DFT results

crystal  symmetry  theory  computed Eg [eV]
AlNi2Y  Pmmn  r2SCAN  0.00